Calculated properties

| Compound | Symmetry | Case | Method | Remark | Result |
|---|---|---|---|---|---|
| non-crystalline SiO2 with 4.1 surface OH groups per square nanometer | - | reaction [C4H9O3P]H* + MoCl5 → [C4H9O3P]MoCl4* + HCl at a full inhibitor layer of butylphosphonic acid (bound by BuPO3H2 + OH* → PC4H10O3* + H2O; 3.4 per nm²), slab cell with a surface area of 1.45 nm² | r2SCAN+rVV10 | not checked against measurements; an unconfirmed saddle; one patch of a glass that a learned potential made; the slab has a lower form | transition-state level, with the zero of energy at the separated reactants 0.02 eV; barrier height measured from the adsorbed state 0.82 eV |
| neutral complex [ReO2Cl2(OH)(H2O)] in water | - | distorted octahedral structure, 2S + 1 = 1 | B3LYP-D4/C-PCM with no outer waters | - | O–H bond length of the H with the most positive partial charge 0.974 angstrom; zero-point energy 124.2 kJ mol⁻¹; coordination number of Re 6 |
| Si44N62H26 supercell representing amorphous SiN:H with 20 at% H | - | reaction Si-N + NH3 → Si-NH2 + H-N of one molecule with one Si-N bond, at one 1.79 Å bond picked for a low transition state and for a low product, with the attacked Si bonded to 1 H and 3 N, and the leaving N to 1 H and 2 Si at angles of 109° and 136° to the bond | r2SCAN on r2SCAN+rVV10 geometries | not checked against measurements; the glass is a bond-switching model; includes a lasting rearrangement of the glass | initial-state energy (molecule next to the bond) referenced to the free gas and the bare glass -0.22 eV |
| gas-phase OH elimination from Zr(OH)3⁻ yielding Zr(OH)2⁻ | - | - | ωB97M-V//ωB97X-D3(BJ) | not checked against measurements | reaction energy for dissociation at 0 K 5.32 eV |
| the gas-phase dissociation BBrI → BBr + I | - | - | CCSD(T)//ωB97X-D3(BJ) | not checked against measurements | bond dissociation energy at 0 K 1.81 eV |
| amorphous In-Ga-Zn-O (In:Ga:Zn = 5:1:3) | - | Zn atom (bonded to 5 O at 1.91 to 2.24 Å), pristine structure from quench run 2 | HSE06 on r2SCAN geometries | such values missed their lab check; a learned potential made the glass | C_Q(⁶⁷Zn) 20.6 MHz |
| reaction Ir(EtCp)(cod)(g) + Al(C2H5)3(g) → IrAl(s) + cyclo[C(CCH2)CHCHCHCH](g) + 7 C2H4(g) + H2(g) | - | cod: 1,5-cyclooctadiene | ωB97M(2) with measured sublimation enthalpies and rev-vdW-DF2's formation energy of the solid | the same calculation in ωB97M-V missed its lab check | enthalpy change of the reaction at 298 K 5.94 eV |
| CCCC_ad → 2 C2_ad on Rh(111) | - | - | r2SCAN+rVV10//rev-vdW-DF2 | the same calculation in rev-vdW-DF2 missed its lab check; the slab's lower magnetic state isn't used | E_a from the adsorbed reactant 1.56 eV |
| zinc-blende CdS | F-43m | interstitial H, with the pure elements as reservoirs | DFT-HSE06 | not checked against measurements | ΔH_f (E_F = E_VBM + E_g/2) 0.43 eV; equilibrium charge state for a mid-gap Fermi level 1 e; formation energy at the VBM for charge state +1 -0.62 eV |
| bare monoclinic HfO2(-111) | - | Hf atom (bonded to 4 N, and to 2 O of the surface) of intact adsorbed Hf(NEtMe)4, coverage 0.76 per nm² | PBEsol ΔSCF on r2SCAN+rVV10 geometries | its lab check passed, but had no case like this; its calibration, in a metal, may not carry over; less sure for a transition metal in a compound | Hf 4f7/2 binding energy (referenced to the vacuum level of the adsorbate-free surface, calibrated to one measured line) 20.35 eV |
| MoCl5/RuO2(110), clean surface | - | intact molecule, surface coverage 0.85 nm^-2 | rev-vdW-DF2 | the same calculation in r2SCAN+rVV10 missed its lab check; at best metastable, as a reacted form is lower in r2SCAN+rVV10 | binding energy to the surface (negative if bound) -2.07 eV |
| *SiH3SiH2SiH2 → *SiH3SiH2 + *SiH2 on the Si-terminated (111) facet of CoSi2 | - | - | harmonic transition-state theory on rev-vdW-DF2 | this method missed its lab check on barriers; a pose with a barely broken bond is lower | log10 of the forward rate constant in s⁻¹ at 200 °C 9.8; log10 of the forward rate constant in s⁻¹ at 300 °C 10.2; log10 of the forward rate constant in s⁻¹ at 400 °C 10.5 |
| diamond cubic Si | - | V_Si-H_i pair, charge -1, spin 1, about C3v symmetry, nucleus: Si with 3 Si at 2.34 to 2.37 Å, with the most spin, mean of 3 alike | DFT-HSE06 | the ground state is unsure; the isotropic part lacks core polarization | ²⁹Si HFC A_xx (principal value of smallest magnitude) -208 MHz; ²⁹Si A-tensor principal component of second-largest magnitude -209 MHz; ²⁹Si HF tensor principal value A_ii (largest in magnitude) -264 MHz |
| O-vacancy defect in an a-In-Zn-O film composition of In:Zn = 1:5 (atomic) | - | 150-atom cell, configuration 4 | HISS + transition-state theory with r2SCAN prefactors | a learned potential made the glass; not checked against measurements; the highest saddle's energy is only estimated | activation energy for defect diffusion (charge +2, 100–400 °C) 1.27 eV; log10 of the diffusion prefactor in cm²/s (charge +2, 100 to 400 °C) -0.8 |
| OH adlayer on the N-terminated ε-TaN(10-11) surface | - | lateral cell area: 1.12 nm² | rev-vdW-DF2 | - | φ (coverage 7.1 nm⁻²) 3.93 eV; mean Bader charge per adsorbate at 7.1 per nm² -0.62 e; φ (coverage 8.9 nm⁻²) 4.27 eV; mean Bader charge per adsorbate at 8.9 per nm² -0.62 e; φ (coverage 10.7 nm⁻²) 4.62 eV; mean Bader charge per adsorbate at 10.7 per nm² -0.60 e |
| clean Mo(110) surface | - | reaction [C4H9S]* + MoCl5 → Cl* + [C4H9S]MoCl4* at a full inhibitor layer of butanethiol (bound by BuSH → C4H9S* + ½ H2; 5.9 per nm²), in-plane cell area 1.54 nm², pressure of the gas 10 Pa | transition-state theory on optB88-vdW//r2SCAN+rVV10 | not checked against measurements; each molecule is taken to wait as the bound ion; from a constrained structure, not a true saddle; the adsorbed precursor is ionized, so this holds only at about one per cell; the product can fall back, so it assumes a further step that takes 1 s; the rate leaves out the wait in a deeper state, so may be far too fast; the top may be a constrained point on the way into the layer; with estimated vibrations | log10(r_net / s⁻¹) per site at 250 °C, competing reactions neglected -17.5; log10(r_net / s⁻¹) per site at 400 °C, competing reactions neglected -13.3; log10(r_net / s⁻¹) per site at 550 °C, competing reactions neglected -12.7 |
| the reaction Al(C2H5)2(dmap)* → Al(C2H5)2* + dmap* on Al/Ni-terminated NiAl(110) | - | dmap: 1-dimethylamino-2-propoxide | rev-vdW-DF2 | - | breaking Al-O bond distance at the TS 3.08 angstrom; magnitude of the imaginary vibrational wavenumber at the saddle point, slab kept rigid 55 1/cm; net atomic Bader charges summed over the adsorbate in the transition state -0.43 e; ΔE_ZPE‡ for the forward reaction -0.01 eV |
| 4H-SiC | - | Ti_Si-V_C pair, 4H polytype, charge -1, spin 1/2, on the hexagonal site of C and the quasi-cubic site of Si, about Cs symmetry, nucleus: Si with 4 C at 1.85 to 1.89 Å, 3.12 Å from the atom with the most spin, mean of 2 alike | PBEsol on HSE06 geometries | - | integrated spin magnetization in the atom's Voronoi volume 0.009 electrons |
| gaseous Cu(NH2)⁺ | - | doublet, cation of: amidocopper | ωB97X-D3(BJ) | - | Hirshfeld atomic charge of Cu 0.75 e; net charge on the amido ligand from Hirshfeld population analysis 0.25 e; Hirshfeld spin on Cu 0.12; Hirshfeld spin population on the NH2 ligand 0.88 |
| ytterbium-doped AlN, hexagonal BN-like polymorph with planarity enforced, 8.33% cation-site doping | - | unstressed, disorder represented by a single Al44Yb4N48 quasirandom cell | DFT-PBEsol | the same calculation in HSE06 missed its lab check; 4f levels left out | computed E_g (counting any defect levels) 2.87 eV |
| InGaZnO4 | P2/m, #10 | point defect Zn_In, Ga and Zn ordered in rows, charge +1, spin 1, on the In site with 6 O at a mean 2.19 Å, about Cs symmetry, nucleus: In with 6 O at 2.14 to 2.22 Å, 2.19 Å from the atom with the most spin, mean of 2 alike | r2SCAN on HSE06 geometries | the isotropic part lacks core polarization | ¹¹⁵In isotropic hyperfine constant -69.5 MHz; anisotropic ¹¹⁵In hyperfine interaction constant b (A∥ = a + 2b) -0.66 MHz |
| non-crystalline Al2O3 with 7.2 surface OH groups per square nanometer | - | (cyclopentadienyl)indium adsorbed, slab cell with a surface area of 1.11 nm² | r2SCAN+rVV10 | not checked against measurements; one patch of a glass that a learned potential made; the adsorbed molecule has a nearly broken bond; the slab has a lower form | energy of molecular adsorption, with negative values meaning bound -0.97 eV |
| 5-layer stack of MoS2 in AbA BcB AbA BaB CbC stacking | - | site order: bottom to top, uppercase = anion | optB86b-vdW | not checked against measurements | average electrostatic potential at the atoms of layer 2 relative to those of layer 1 (layers numbered from the bottom) -48.6 mV; average electrostatic potential at the atoms of layer 3 relative to those of layer 2 (layers numbered from the bottom) 56.3 mV; average electrostatic potential at the atoms of layer 4 relative to those of layer 3 (layers numbered from the bottom) 1.2 mV; average electrostatic potential at the atoms of layer 5 relative to those of layer 4 (layers numbered from the bottom) 50.3 mV |
| Si–N scission reaction between F⁻ and a water-solvated silicon nitride cluster (Si(NH2)3-NHSiH3) | - | 3 additional explicit water molecules, 1 M etchant, associative mechanism | LC-ωPBE-D3(BJ)/SMD//B3LYP-D4 | this method missed its lab check; ωB97M-V's Si-N barriers are far below those from measured etch rates | ΔG‡(25 °C, largest rise from reactants or any earlier minimum) 93.7 kJ mol⁻¹; log10(k_Eyring/s⁻¹) per bond at 25 °C with 1 mol/L etchant -3.6 |